Relaxed structures from a DFT study of Si3H8 adsorbed on Co/Si-terminated CoSi(100) precovered with 4.3 PF3 per nm²

They can include metastable forms and reference structures, such as a clean host or a free molecule. Learned potentials proposed many of the starting structures, and made any amorphous part.

A slab (Co48F15H8P5Si51), relaxed in rev-vdW-DF2 with the first 48 atoms held:
127
Lattice="12.4992 0 0 -3.1248 9.3744 0 0 0 27.5" pbc="T T F"
Co 0 2.219 6
Co 6.25 2.219 6
Co 3.125 5.344 6
Co 9.374 5.344 6
Co 0 8.469 6
Co 6.25 8.469 6
Si 0.983 0 6.055
Si 7.232 0 6.055
Si 4.107 3.125 6.055
Si 10.357 3.125 6.055
Si 0.983 6.25 6.055
Si 7.232 6.25 6.055
Si 4.687 0.58 6.874
Si 10.937 0.58 6.874
Co 2.468 1.562 6.929
Co 8.718 1.562 6.929
Si 1.562 3.704 6.874
Si 7.812 3.704 6.874
Co -0.657 4.687 6.929
Co 5.593 4.687 6.929
Si -1.562 6.829 6.874
Si 4.687 6.829 6.874
Co 2.468 7.812 6.929
Co 8.718 7.812 6.929
Co 4.687 2.468 8.21
Co 10.937 2.468 8.21
Co 1.562 5.593 8.21
Co 7.812 5.593 8.21
Co -1.562 8.718 8.21
Co 4.687 8.718 8.21
Si 0.58 1.562 8.264
Si 6.829 1.562 8.264
Si 3.704 4.687 8.264
Si 9.954 4.687 8.264
Si 0.58 7.812 8.264
Si 6.829 7.812 8.264
Co 5.344 0 9.138
Co 11.594 0 9.138
Si 3.125 0.983 9.084
Si 9.374 0.983 9.084
Co 2.219 3.125 9.138
Co 8.469 3.125 9.138
Si 0 4.107 9.084
Si 6.25 4.107 9.084
Co -0.906 6.25 9.138
Co 5.344 6.25 9.138
Si 3.125 7.232 9.084
Si 9.374 7.232 9.084
Co 0.014 2.218 10.421
Co 6.265 2.219 10.419
Co 3.141 5.349 10.422
Co 9.388 5.343 10.421
Co 0.014 8.466 10.42
Co 6.264 8.473 10.423
Si 7.234 0.009 10.491
Si 4.116 3.127 10.49
Si 10.359 3.129 10.485
Si 0.985 6.259 10.488
Si 7.24 6.257 10.493
Si -2.136 9.372 10.494
Si 4.701 0.561 11.301
Si 10.953 0.57 11.294
Co 2.465 1.566 11.34
Co 8.707 1.567 11.347
Si 1.585 3.695 11.283
Si 7.823 3.691 11.298
Co -0.657 4.679 11.336
Co 5.588 4.696 11.34
Si -1.548 6.805 11.306
Si 4.706 6.824 11.291
Co 2.461 7.815 11.347
Co 8.713 7.818 11.354
Co 4.729 2.433 12.601
Co 10.97 2.449 12.591
Co 1.602 5.569 12.588
Co 7.854 5.566 12.604
Co -1.522 8.675 12.606
Co 4.722 8.697 12.598
Si 0.604 1.492 12.855
Si 6.834 1.486 12.902
Si 3.726 4.626 12.857
Si 9.952 4.618 12.859
Si 0.588 7.723 12.901
Si 6.852 7.755 12.872
Si 3.183 0.886 13.428
Si 9.447 0.882 13.421
Si 0.093 3.985 13.401
Si 6.307 4.021 13.423
Si 3.206 7.122 13.417
Si 9.447 7.141 13.462
Co 2.24 3.016 13.551
Co 8.463 2.987 13.569
Co -0.912 6.089 13.555
Co 5.362 6.146 13.56
Co 2.211 9.227 13.578
Co 8.486 9.279 13.568
H -0.653 5.361 14.91
P 11.838 0.356 15.575
P 8.495 3.121 15.629
P 2.561 3.366 15.561
P 5.66 6.492 15.578
P 2.263 9.238 15.643
Si -1.162 6.699 15.869
H -0.463 8.01 15.91
F 11.623 1.868 16.005
F 4.027 3.225 16.13
F 2.259 4.829 16.097
H 9.86 6.911 16.052
F 5.373 7.953 16.115
F 7.12 6.335 16.17
F 0.739 0.171 16.281
F 9.405 4.229 16.313
F 6.543 0.628 16.4
F 7.157 3.463 16.409
F 2.367 7.872 16.444
F 4.185 0.473 16.478
F 8.943 1.917 16.547
F 1.824 2.589 16.715
F 4.898 5.72 16.719
F 7.835 9.072 16.706
H -0.516 4.078 17.665
Si -0.541 5.56 17.851
H 0.816 6.021 18.276
H 8.992 5.678 18.959
Si 10.316 6.213 19.395
H -2.252 7.705 19.41
H -1.884 5.727 20.774

A slab (Co48F15H8P5Si51), relaxed in rev-vdW-DF2 with the first 48 atoms held:
127
Lattice="12.4992 0 0 -3.1248 9.3744 0 0 0 27.5" pbc="T T F"
Co 0 2.219 6
Co 6.25 2.219 6
Co 3.125 5.344 6
Co 9.374 5.344 6
Co 0 8.469 6
Co 6.25 8.469 6
Si 0.983 0 6.055
Si 7.232 0 6.055
Si 4.107 3.125 6.055
Si 10.357 3.125 6.055
Si 0.983 6.25 6.055
Si 7.232 6.25 6.055
Si 4.687 0.58 6.874
Si 10.937 0.58 6.874
Co 2.468 1.562 6.929
Co 8.718 1.562 6.929
Si 1.562 3.704 6.874
Si 7.812 3.704 6.874
Co -0.657 4.687 6.929
Co 5.593 4.687 6.929
Si -1.562 6.829 6.874
Si 4.687 6.829 6.874
Co 2.468 7.812 6.929
Co 8.718 7.812 6.929
Co 4.687 2.468 8.21
Co 10.937 2.468 8.21
Co 1.562 5.593 8.21
Co 7.812 5.593 8.21
Co -1.562 8.718 8.21
Co 4.687 8.718 8.21
Si 0.58 1.562 8.264
Si 6.829 1.562 8.264
Si 3.704 4.687 8.264
Si 9.954 4.687 8.264
Si 0.58 7.812 8.264
Si 6.829 7.812 8.264
Co 5.344 0 9.138
Co 11.594 0 9.138
Si 3.125 0.983 9.084
Si 9.374 0.983 9.084
Co 2.219 3.125 9.138
Co 8.469 3.125 9.138
Si 0 4.107 9.084
Si 6.25 4.107 9.084
Co -0.906 6.25 9.138
Co 5.344 6.25 9.138
Si 3.125 7.232 9.084
Si 9.374 7.232 9.084
Co 0.014 2.218 10.422
Co 6.265 2.219 10.419
Co 3.141 5.349 10.422
Co 9.388 5.343 10.421
Co 0.014 8.467 10.42
Co 6.264 8.473 10.423
Si 7.234 0.009 10.491
Si 4.116 3.127 10.49
Si 10.359 3.129 10.485
Si 0.985 6.26 10.488
Si 7.24 6.258 10.493
Si -2.136 9.372 10.494
Si 4.701 0.561 11.301
Si 10.953 0.571 11.294
Co 2.465 1.566 11.34
Co 8.707 1.568 11.347
Si 1.585 3.695 11.283
Si 7.823 3.691 11.298
Co -0.657 4.679 11.336
Co 5.588 4.696 11.339
Si -1.548 6.805 11.306
Si 4.706 6.824 11.291
Co 2.461 7.815 11.346
Co 8.713 7.818 11.354
Co 4.729 2.433 12.601
Co 10.97 2.449 12.591
Co 1.602 5.57 12.588
Co 7.854 5.567 12.604
Co -1.522 8.675 12.606
Co 4.722 8.697 12.598
Si 0.604 1.492 12.855
Si 6.835 1.487 12.902
Si 3.727 4.626 12.857
Si 9.953 4.618 12.859
Si 0.589 7.723 12.901
Si 6.852 7.755 12.872
Si 3.184 0.887 13.428
Si 9.447 0.882 13.422
Si 0.093 3.985 13.401
Si 6.307 4.021 13.423
Si 3.206 7.122 13.417
Si 9.447 7.142 13.461
Co 2.24 3.016 13.551
Co 8.463 2.988 13.569
Co -0.911 6.089 13.555
Co 5.362 6.146 13.56
Co 2.212 9.227 13.577
Co 8.486 9.28 13.568
H -0.654 5.361 14.909
P 11.84 0.358 15.574
P 8.492 3.125 15.629
P 2.562 3.369 15.56
P 5.66 6.494 15.578
P 2.266 9.239 15.642
Si -1.159 6.702 15.867
H -0.458 8.012 15.909
F 11.625 1.87 16.005
F 4.028 3.23 16.128
F 2.259 4.831 16.096
H 9.864 6.914 16.055
F 5.378 7.957 16.112
F 7.119 6.334 16.171
F 0.744 0.174 16.277
F 9.393 4.24 16.313
F 6.55 0.626 16.397
F 7.151 3.459 16.406
F 2.369 7.873 16.444
F 4.192 0.478 16.48
F 8.947 1.926 16.55
F 1.827 2.592 16.717
F 4.895 5.727 16.72
F 7.842 9.073 16.708
H -0.518 4.083 17.67
Si -0.535 5.566 17.85
H 0.826 6.022 18.268
H 9.007 5.688 18.977
Si 10.331 6.237 19.395
H -2.246 7.729 19.385
H -1.857 5.776 20.78

A slab (Co48F15H8P5Si51), relaxed in rev-vdW-DF2 with the first 48 atoms held:
127
Lattice="12.4992 0 0 -3.1248 9.3744 0 0 0 27.5" pbc="T T F"
Co 0 2.219 6
Co 6.25 2.219 6
Co 3.125 5.344 6
Co 9.374 5.344 6
Co 0 8.469 6
Co 6.25 8.469 6
Si 0.983 0 6.055
Si 7.232 0 6.055
Si 4.107 3.125 6.055
Si 10.357 3.125 6.055
Si 0.983 6.25 6.055
Si 7.232 6.25 6.055
Si 4.687 0.58 6.874
Si 10.937 0.58 6.874
Co 2.468 1.562 6.929
Co 8.718 1.562 6.929
Si 1.562 3.704 6.874
Si 7.812 3.704 6.874
Co -0.657 4.687 6.929
Co 5.593 4.687 6.929
Si -1.562 6.829 6.874
Si 4.687 6.829 6.874
Co 2.468 7.812 6.929
Co 8.718 7.812 6.929
Co 4.687 2.468 8.21
Co 10.937 2.468 8.21
Co 1.562 5.593 8.21
Co 7.812 5.593 8.21
Co -1.562 8.718 8.21
Co 4.687 8.718 8.21
Si 0.58 1.562 8.264
Si 6.829 1.562 8.264
Si 3.704 4.687 8.264
Si 9.954 4.687 8.264
Si 0.58 7.812 8.264
Si 6.829 7.812 8.264
Co 5.344 0 9.138
Co 11.594 0 9.138
Si 3.125 0.983 9.084
Si 9.374 0.983 9.084
Co 2.219 3.125 9.138
Co 8.469 3.125 9.138
Si 0 4.107 9.084
Si 6.25 4.107 9.084
Co -0.906 6.25 9.138
Co 5.344 6.25 9.138
Si 3.125 7.232 9.084
Si 9.374 7.232 9.084
Co 0.015 2.217 10.421
Co 6.266 2.221 10.42
Co 3.14 5.343 10.418
Co 9.389 5.347 10.422
Co 0.009 8.47 10.422
Co 6.267 8.47 10.421
Si 0.983 0.008 10.498
Si 7.24 0.004 10.491
Si 4.112 3.129 10.484
Si 10.366 3.124 10.493
Si 0.988 6.255 10.486
Si 7.237 6.26 10.489
Si 4.699 0.57 11.291
Si 10.957 0.558 11.309
Co 2.461 1.563 11.346
Co 8.716 1.568 11.341
Si 1.579 3.682 11.304
Si 7.832 3.697 11.287
Co -0.662 4.687 11.342
Co 5.589 4.69 11.336
Si -1.543 6.818 11.293
Si 4.702 6.814 11.296
Co 2.46 7.82 11.338
Co 8.71 7.812 11.354
Co 4.729 2.444 12.587
Co 10.982 2.428 12.611
Co 1.604 5.573 12.585
Co 7.85 5.569 12.595
Co -1.531 8.691 12.609
Co 4.73 8.683 12.602
Si 0.596 1.479 12.932
Si 6.849 1.494 12.864
Si 3.711 4.618 12.851
Si 9.978 4.616 12.87
Si 6.835 7.729 12.9
Si 0.592 7.753 12.866
Si 3.197 0.891 13.426
Si 9.43 0.893 13.425
Si 0.085 3.997 13.419
Si 6.329 3.997 13.402
Si 3.183 7.145 13.422
Si 9.469 7.11 13.422
Co 2.238 3.003 13.549
Co 8.479 3.013 13.549
Co -0.874 6.119 13.554
Co 5.33 6.097 13.568
Co 8.452 9.21 13.607
Co 2.231 9.263 13.554
H 2.732 3.513 14.95
P 5.582 0.22 15.579
P 8.652 3.333 15.582
P 5.244 5.956 15.622
P -0.491 6.312 15.574
P 8.252 9.028 15.663
Si 1.69 2.638 15.915
H 0.231 2.987 15.892
F 1.012 6.119 16.044
H 1.868 1.16 16.077
F 8.85 4.822 16.065
F 7.034 0.296 16.191
F 5.035 1.597 16.151
F 4.738 4.579 16.238
F 6.772 8.889 16.226
F -0.76 7.701 16.278
F 9.831 2.685 16.409
F 8.865 7.773 16.413
F 6.514 6.11 16.542
F 4.274 6.89 16.455
F 7.475 2.979 16.575
F 11.852 0.735 16.711
F -1.137 5.393 16.681
F 1.824 8.668 16.685
Si 2.342 3.547 18.011
H 2.523 5.027 17.959
H 5.448 2.966 18.627
H 1.097 3.272 18.804
H 4.019 1.025 18.994
Si 4.124 2.508 19.132
H 4.008 2.861 20.579

A slab (Co48F15H8P5Si51), relaxed in rev-vdW-DF2 with the first 48 atoms held:
127
Lattice="12.4992 0 0 -3.1248 9.3744 0 0 0 27.5" pbc="T T F"
Co 0 2.219 6
Co 6.25 2.219 6
Co 3.125 5.344 6
Co 9.374 5.344 6
Co 0 8.469 6
Co 6.25 8.469 6
Si 0.983 0 6.055
Si 7.232 0 6.055
Si 4.107 3.125 6.055
Si 10.357 3.125 6.055
Si 0.983 6.25 6.055
Si 7.232 6.25 6.055
Si 4.687 0.58 6.874
Si 10.937 0.58 6.874
Co 2.468 1.562 6.929
Co 8.718 1.562 6.929
Si 1.562 3.704 6.874
Si 7.812 3.704 6.874
Co -0.657 4.687 6.929
Co 5.593 4.687 6.929
Si -1.562 6.829 6.874
Si 4.687 6.829 6.874
Co 2.468 7.812 6.929
Co 8.718 7.812 6.929
Co 4.687 2.468 8.21
Co 10.937 2.468 8.21
Co 1.562 5.593 8.21
Co 7.812 5.593 8.21
Co -1.562 8.718 8.21
Co 4.687 8.718 8.21
Si 0.58 1.562 8.264
Si 6.829 1.562 8.264
Si 3.704 4.687 8.264
Si 9.954 4.687 8.264
Si 0.58 7.812 8.264
Si 6.829 7.812 8.264
Co 5.344 0 9.138
Co 11.594 0 9.138
Si 3.125 0.983 9.084
Si 9.374 0.983 9.084
Co 2.219 3.125 9.138
Co 8.469 3.125 9.138
Si 0 4.107 9.084
Si 6.25 4.107 9.084
Co -0.906 6.25 9.138
Co 5.344 6.25 9.138
Si 3.125 7.232 9.084
Si 9.374 7.232 9.084
Co 0.012 2.222 10.422
Co 6.267 2.217 10.419
Co 3.137 5.348 10.423
Co 9.39 5.342 10.418
Co 0.018 8.468 10.42
Co 6.26 8.471 10.423
Si 0.99 0.003 10.486
Si 7.234 0.003 10.492
Si 4.115 3.131 10.486
Si 10.359 3.132 10.491
Si 0.988 6.259 10.492
Si 7.238 6.253 10.49
Si 4.704 0.562 11.303
Si 10.954 0.569 11.29
Co 2.46 1.573 11.333
Co 8.711 1.556 11.35
Si 1.58 3.703 11.289
Si 7.831 3.682 11.298
Co -0.662 4.689 11.345
Co 5.587 4.694 11.339
Si -1.547 6.81 11.296
Si 4.699 6.82 11.3
Co 8.712 7.815 11.339
Co 2.466 7.812 11.352
Co 4.728 2.445 12.591
Co 10.971 2.443 12.598
Co 1.602 5.576 12.604
Co 7.858 5.553 12.594
Co -1.52 8.683 12.591
Co 4.72 8.693 12.606
Si 0.598 1.501 12.85
Si 6.83 1.483 12.89
Si 3.724 4.638 12.868
Si 9.963 4.605 12.897
Si 0.589 7.735 12.879
Si 6.85 7.748 12.864
Si 3.176 0.896 13.41
Si 9.464 0.863 13.422
Si 0.083 3.997 13.416
Si 6.314 4.005 13.412
Si 9.441 7.134 13.421
Si 3.203 7.149 13.464
Co 2.237 3.019 13.551
Co 8.472 2.967 13.571
Co -0.908 6.102 13.566
Co 5.377 6.135 13.563
Co 2.187 9.25 13.566
Co 8.499 9.26 13.552
H 4.789 0.288 14.974
P 12.009 0.192 15.56
P 8.492 2.971 15.633
P 2.579 3.308 15.565
P -0.797 6.145 15.625
P 5.821 6.326 15.574
Si 2.813 8.919 15.928
H 7.246 0.238 15.965
F 7.302 6.013 16.043
F 1.001 0.005 16.064
F 11.774 1.64 16.147
F 4.02 2.961 16.132
F 2.471 4.782 16.135
H 3.017 7.437 16.053
F 0.283 7.081 16.317
F 5.714 7.747 16.261
F 7.103 3.086 16.4
F 9.264 4.095 16.428
F -0.459 4.834 16.448
F 9.055 1.747 16.471
F -2.035 6.605 16.492
F 1.753 2.611 16.711
F 5.084 5.509 16.704
F 8.187 8.76 16.718
H 3.29 0.411 17.561
Si 4.709 0.084 17.894
H 5.393 3.142 18.62
H 1.588 8.204 18.712
H 7.183 1.596 19.198
Si 5.703 1.792 19.167
H 5.178 1.699 20.562

A slab (Co48F15H8P5Si51), relaxed in rev-vdW-DF2 with the first 48 atoms held:
127
Lattice="12.4992 0 0 -3.1248 9.3744 0 0 0 27.5" pbc="T T F"
Co 0 2.219 6
Co 6.25 2.219 6
Co 3.125 5.344 6
Co 9.374 5.344 6
Co 0 8.469 6
Co 6.25 8.469 6
Si 0.983 0 6.055
Si 7.232 0 6.055
Si 4.107 3.125 6.055
Si 10.357 3.125 6.055
Si 0.983 6.25 6.055
Si 7.232 6.25 6.055
Si 4.687 0.58 6.874
Si 10.937 0.58 6.874
Co 2.468 1.562 6.929
Co 8.718 1.562 6.929
Si 1.562 3.704 6.874
Si 7.812 3.704 6.874
Co -0.657 4.687 6.929
Co 5.593 4.687 6.929
Si -1.562 6.829 6.874
Si 4.687 6.829 6.874
Co 2.468 7.812 6.929
Co 8.718 7.812 6.929
Co 4.687 2.468 8.21
Co 10.937 2.468 8.21
Co 1.562 5.593 8.21
Co 7.812 5.593 8.21
Co -1.562 8.718 8.21
Co 4.687 8.718 8.21
Si 0.58 1.562 8.264
Si 6.829 1.562 8.264
Si 3.704 4.687 8.264
Si 9.954 4.687 8.264
Si 0.58 7.812 8.264
Si 6.829 7.812 8.264
Co 5.344 0 9.138
Co 11.594 0 9.138
Si 3.125 0.983 9.084
Si 9.374 0.983 9.084
Co 2.219 3.125 9.138
Co 8.469 3.125 9.138
Si 0 4.107 9.084
Si 6.25 4.107 9.084
Co -0.906 6.25 9.138
Co 5.344 6.25 9.138
Si 3.125 7.232 9.084
Si 9.374 7.232 9.084
Co 0.014 2.219 10.422
Co 6.264 2.219 10.419
Co 3.14 5.348 10.422
Co 9.389 5.344 10.422
Co 0.014 8.466 10.421
Co 6.264 8.473 10.423
Si 7.234 0.009 10.49
Si 4.116 3.128 10.489
Si 10.359 3.13 10.485
Si 0.984 6.259 10.488
Si 7.241 6.257 10.493
Si -2.136 9.371 10.494
Si 4.7 0.561 11.3
Si 10.953 0.57 11.293
Co 2.465 1.566 11.339
Co 8.707 1.567 11.346
Si 1.585 3.696 11.283
Si 7.823 3.691 11.298
Co -0.657 4.68 11.338
Co 5.587 4.696 11.339
Si -1.548 6.804 11.309
Si 4.706 6.824 11.29
Co 2.46 7.815 11.345
Co 8.713 7.817 11.355
Co 4.729 2.434 12.6
Co 10.969 2.449 12.59
Co 1.602 5.57 12.59
Co 7.854 5.566 12.604
Co -1.522 8.676 12.608
Co 4.722 8.697 12.596
Si 0.603 1.493 12.853
Si 6.834 1.487 12.897
Si 3.726 4.626 12.857
Si 9.953 4.618 12.863
Si 0.587 7.721 12.901
Si 6.852 7.754 12.871
Si 3.183 0.886 13.426
Si 9.447 0.881 13.421
Si 0.092 3.984 13.402
Si 6.306 4.021 13.422
Si 3.205 7.123 13.415
Si 9.448 7.142 13.464
Co 2.241 3.015 13.55
Co 8.461 2.986 13.567
Co -0.914 6.086 13.565
Co 5.361 6.146 13.56
Co 2.211 9.23 13.572
Co 8.486 9.279 13.565
H -0.662 5.382 14.942
P 11.847 0.35 15.57
P 8.484 3.117 15.628
P 2.563 3.36 15.559
P 5.654 6.494 15.578
P 2.266 9.241 15.634
Si -1.157 6.679 15.922
H -0.414 7.964 15.936
F 11.634 1.86 16.008
F 4.033 3.243 16.122
F 2.236 4.815 16.104
H 9.872 6.928 16.079
F 5.381 7.959 16.11
F 7.109 6.323 16.176
F 0.755 0.163 16.263
F 9.372 4.238 16.316
F 6.549 0.617 16.399
F 7.138 3.437 16.401
F 2.364 7.866 16.426
F 4.192 0.476 16.474
F 8.947 1.918 16.544
F 1.849 2.564 16.717
F 4.877 5.735 16.718
F 7.854 9.062 16.706
H -0.324 4.025 17.564
Si -0.619 5.453 17.889
H 2.45 6.097 18.628
H 10.626 5.484 18.707
Si 1.099 6.416 19.171
H 0.918 7.897 19.217
H 0.997 5.878 20.561

A slab (Co48F15H8P5Si51), relaxed in rev-vdW-DF2 with the first 48 atoms held:
127
Lattice="12.4992 0 0 -3.1248 9.3744 0 0 0 27.5" pbc="T T F"
Co 0 2.219 6
Co 6.25 2.219 6
Co 3.125 5.344 6
Co 9.374 5.344 6
Co 0 8.469 6
Co 6.25 8.469 6
Si 0.983 0 6.055
Si 7.232 0 6.055
Si 4.107 3.125 6.055
Si 10.357 3.125 6.055
Si 0.983 6.25 6.055
Si 7.232 6.25 6.055
Si 4.687 0.58 6.874
Si 10.937 0.58 6.874
Co 2.468 1.562 6.929
Co 8.718 1.562 6.929
Si 1.562 3.704 6.874
Si 7.812 3.704 6.874
Co -0.657 4.687 6.929
Co 5.593 4.687 6.929
Si -1.562 6.829 6.874
Si 4.687 6.829 6.874
Co 2.468 7.812 6.929
Co 8.718 7.812 6.929
Co 4.687 2.468 8.21
Co 10.937 2.468 8.21
Co 1.562 5.593 8.21
Co 7.812 5.593 8.21
Co -1.562 8.718 8.21
Co 4.687 8.718 8.21
Si 0.58 1.562 8.264
Si 6.829 1.562 8.264
Si 3.704 4.687 8.264
Si 9.954 4.687 8.264
Si 0.58 7.812 8.264
Si 6.829 7.812 8.264
Co 5.344 0 9.138
Co 11.594 0 9.138
Si 3.125 0.983 9.084
Si 9.374 0.983 9.084
Co 2.219 3.125 9.138
Co 8.469 3.125 9.138
Si 0 4.107 9.084
Si 6.25 4.107 9.084
Co -0.906 6.25 9.138
Co 5.344 6.25 9.138
Si 3.125 7.232 9.084
Si 9.374 7.232 9.084
Co 0.018 2.219 10.417
Co 6.258 2.222 10.421
Co 3.149 5.349 10.43
Co 9.385 5.343 10.42
Co 0.016 8.47 10.42
Co 6.263 8.462 10.42
Si 0.988 0.008 10.484
Si 7.235 0.004 10.486
Si 4.111 3.14 10.503
Si 10.361 3.128 10.485
Si 7.233 6.246 10.489
Si 0.995 6.251 10.489
Si 4.704 0.576 11.29
Si 10.953 0.56 11.288
Co 2.462 1.564 11.341
Co 8.708 1.568 11.331
Si 1.585 3.688 11.299
Si 7.816 3.693 11.302
Co -0.662 4.693 11.33
Si -1.542 6.82 11.282
Si 4.707 6.808 11.325
Co 2.465 7.811 11.348
Co 8.715 7.807 11.332
Co 5.591 4.689 11.363
Co 10.981 2.43 12.587
Co 4.721 2.451 12.615
Co 1.609 5.554 12.6
Co 7.853 5.569 12.602
Co -1.527 8.692 12.589
Co 4.724 8.71 12.591
Si 9.973 4.618 12.846
Si 6.835 7.741 12.844
Si 0.585 1.48 12.879
Si 6.837 1.52 12.874
Si 0.597 7.738 12.853
Si 3.732 4.621 12.955
Si 3.201 0.871 13.415
Si 9.437 0.883 13.406
Si 0.056 4.015 13.404
Si 3.206 7.136 13.438
Si 9.461 7.111 13.397
Co 8.502 3.003 13.546
Si 6.325 4.039 13.479
Co -0.89 6.133 13.548
Co 8.467 9.217 13.546
Co 2.224 9.255 13.537
Co 2.201 2.97 13.567
Co 5.344 6.175 13.592
H 5.836 6.748 15.133
P 5.661 0.04 15.557
P 2.087 2.987 15.621
P 8.902 3.254 15.551
P -0.63 6.436 15.574
P 8.463 9.096 15.594
F 10.402 3.143 16.042
F 4.044 9.372 16.042
F -0.731 7.925 16.108
H 5.998 3.479 16.246
F 8.577 4.67 16.182
F 0.757 6.06 16.229
F 5.246 1.355 16.322
F 0.669 3.146 16.313
H 3.605 6.528 16.287
F 8.506 7.666 16.297
F 10.332 0.27 16.404
F 2.814 4.133 16.434
F 0.2 0.395 16.486
F 2.588 1.775 16.503
Si 5.074 6.432 16.494
F 1.958 8.414 16.632
F 8.28 2.366 16.698
F -1.545 5.789 16.681
Si 5.707 4.374 17.397
H 6.931 4.554 18.227
H 4.633 3.801 18.255
Si 5.652 7.816 18.315
H 5.272 9.252 18.304
H 7.093 7.651 18.653
H 4.849 7.109 19.367

A slab (Co48F15H8P5Si51), relaxed in rev-vdW-DF2 with the first 48 atoms held:
127
Lattice="12.4992 0 0 -3.1248 9.3744 0 0 0 30" pbc="T T F"
Co 0 2.219 6
Co 6.25 2.219 6
Co 3.125 5.344 6
Co 9.374 5.344 6
Co 0 8.469 6
Co 6.25 8.469 6
Si 0.983 0 6.055
Si 7.232 0 6.055
Si 4.107 3.125 6.055
Si 10.357 3.125 6.055
Si 0.983 6.25 6.055
Si 7.232 6.25 6.055
Si 4.687 0.58 6.874
Si 10.937 0.58 6.874
Co 2.468 1.562 6.929
Co 8.718 1.562 6.929
Si 1.562 3.704 6.874
Si 7.812 3.704 6.874
Co -0.657 4.687 6.929
Co 5.593 4.687 6.929
Si -1.562 6.829 6.874
Si 4.687 6.829 6.874
Co 2.468 7.812 6.929
Co 8.718 7.812 6.929
Co 4.687 2.468 8.21
Co 10.937 2.468 8.21
Co 1.562 5.593 8.21
Co 7.812 5.593 8.21
Co -1.562 8.718 8.21
Co 4.687 8.718 8.21
Si 0.58 1.562 8.264
Si 6.829 1.562 8.264
Si 3.704 4.687 8.264
Si 9.954 4.687 8.264
Si 0.58 7.812 8.264
Si 6.829 7.812 8.264
Co 5.344 0 9.139
Co 11.594 0 9.139
Si 3.125 0.983 9.084
Si 9.374 0.983 9.084
Co 2.219 3.125 9.139
Co 8.469 3.125 9.139
Si 0 4.107 9.084
Si 6.25 4.107 9.084
Co -0.906 6.25 9.139
Co 5.344 6.25 9.139
Si 3.125 7.232 9.084
Si 9.374 7.232 9.084
Co 0.015 2.221 10.419
Co 6.261 2.21 10.416
Co 3.143 5.349 10.426
Co 9.385 5.35 10.426
Co 0.016 8.474 10.424
Co 6.263 8.469 10.422
Si 0.986 0.011 10.492
Si 7.236 0.001 10.498
Si 4.107 3.127 10.488
Si 10.361 3.13 10.493
Si 0.991 6.258 10.494
Si 7.233 6.25 10.495
Si 4.706 0.571 11.297
Si 10.957 0.564 11.3
Co 2.46 1.567 11.347
Co 8.713 1.572 11.337
Si 1.576 3.688 11.303
Si 7.819 3.694 11.303
Co -0.667 4.693 11.342
Co 5.608 4.653 11.302
Si -1.542 6.823 11.292
Si 4.7 6.806 11.306
Co 8.713 7.813 11.346
Co 2.469 7.814 11.361
Co 10.987 2.437 12.601
Co 4.728 2.457 12.595
Co 1.599 5.563 12.594
Co 7.85 5.577 12.612
Co -1.523 8.7 12.598
Co 4.737 8.712 12.608
Si 0.595 1.489 12.909
Si 6.845 1.523 12.871
Si 3.72 4.635 12.878
Si 9.976 4.622 12.867
Si 0.606 7.751 12.868
Si 6.846 7.753 12.88
Si 3.208 0.889 13.426
Si 9.443 0.901 13.421
Si 0.069 4.021 13.429
Si 6.314 4.043 13.446
Co 5.324 6.166 13.424
Si 9.464 7.124 13.418
Si 3.218 7.144 13.476
Co 2.225 2.996 13.567
Co 8.497 3.011 13.558
Co -0.884 6.141 13.557
Co 8.472 9.225 13.574
Co 2.234 9.28 13.553
P 5.671 0.177 15.583
P 2.327 3.109 15.634
P 8.797 3.288 15.589
P -0.612 6.473 15.582
P 8.418 9.174 15.64
F 5.551 1.652 16.143
F 10.269 3.131 16.145
F -0.882 7.934 16.125
F 8.474 4.712 16.195
F 0.832 6.278 16.19
F 3.961 9.197 16.191
F 3.306 4.15 16.31
F 10.197 0.171 16.392
F 8.685 7.819 16.42
F 0.014 0.717 16.481
F 2.743 1.847 16.49
F 1.027 3.477 16.458
F 8.081 2.432 16.699
F -1.412 5.7 16.694
F 1.672 8.852 16.689
H 5.784 4.411 18.091
H 6.07 6.811 18.069
Si 6.013 5.609 18.963
H 9.182 5.147 19.171
H 2.957 6.143 19.775
Si 8.047 5.383 20.112
Si 4.235 5.827 20.48
H 8.321 6.624 20.895
H 7.965 4.233 21.062
H 4.063 4.553 21.24
H 4.529 6.922 21.452
